{"compound": "tetragonal Sc6CrS8 (scandium chromium sulfide)", "space_group": "I4/mmm", "method": "r²SCAN", "Cr magnetic moment [μ_B]": 3.35}
{"compound": "tetragonal Ca5Pd2Ge (calcium palladium germanide)", "space_group": "I4/mcm", "method": "r²SCAN", "net magnetic moment μ [μB/atom]": 0.07}
{"compound": "hexagonal CaAlGe (calcium aluminum germanide)", "space_group": "P6_3/mmc", "method": "r²SCAN", "B0 [GPa]": 54}
{"compound": "orthorhombic Ir3B2 (iridium boride)", "space_group": "Fdd2", "method": "r²SCAN", "Bader volume averaged over Ir sites [Å³]": 15.8, "Bader volume averaged over B sites [Å³]": 5.9}
{"compound": "orthorhombic V3IrN (vanadium iridium nitride)", "space_group": "Cmcm", "method": "r²SCAN", "ρλ figure of merit along the worst transport axis [×10⁻¹⁶ Ω m²]": 30.0}
{"compound": "monoclinic KLiInI3 (potassium lithium indium iodide)", "space_group": "P2_1/m", "method": "r2SCAN+rVV10", "average Bader charge of K [e]": 0.83, "average Bader charge of Li [e]": 0.89, "average Bader charge of In [e]": 0.63, "average Bader charge of I [e]": -0.78}
{"compound": "rhombohedral Cs3Tl3CaCl8 (cesium thallium calcium chloride)", "space_group": "R-3m", "method": "HSE06", "calculated min. direct gap [eV]": 4.89, "calculated E_gap with SO coupling [eV]": 4.53, "calculated spin-orbit-corrected direct band-gap energy [eV]": 4.71}
{"compound": "Li6ZnF8", "space_group": "Fm-3m", "method": "HSE06", "calculated energy gap [eV]": 8.68}